At the r2SCAN+rVV10//rev-vdW-DF2 level, the reaction Cu(P(CH3)3)(Cp)* → Cu(cyclo[CCHCHCHCH])(P(CH3)3)* + H* on Al-terminated θ-CuAl2(001) precovered with 6.0 C2H5 per nm² (1.83 nm² of surface per periodic cell) (remark: the same calculation in rev-vdW-DF2 missed its lab check on clean surfaces' barriers; the surface itself rearranges; it may split as it lands; the barrier may be too high, as the path starts above the reactants' lowest state; the layer rearranges into a higher form than its reference, and a lower one may exist; the search may have missed a lower arrangement of the layer) shows an activation barrier from the adsorbed reactant of 2.69 eV.
At the r2SCAN+rVV10//rev-vdW-DF2 level, the reaction RuO(cymene)* → RuO* + cymene* on Ru(10-11) (cymene: p-cymene) (remark: the same calculation in rev-vdW-DF2 missed its lab check; an adsorbate's ring lies on the surface, and has nearly left its metal; the barrier may be far too high, as the path may not begin at the reactant's lowest pose) shows an activation barrier from the adsorbed reactant of 0.87 eV.
According to RPBE//rev-vdW-DF2, the reaction CH3CH2OH* → CH2CH2OH* + H* on Ir(111) precovered with 2.9 PF3 per nm² (1.03 nm² cell) has an activation barrier from the adsorbed reactant of 1.07 eV, a reverse activation barrier from the separately adsorbed products of 0.72 eV and an energy of the transition state less that on the clean surface, both relative to the gas of 0.11 eV.
At the RPBE//rev-vdW-DF2 level, the reaction Al(C2H5)2(EtCp)* → Al(C2H5)2* + (EtCp)* on Al/Co-terminated CoAl(110) (remark: an adsorbate's ring lies on the surface, and has nearly left its metal; may include the slab's own magnetism) shows an activation barrier from the adsorbed reactant of 0.19 eV.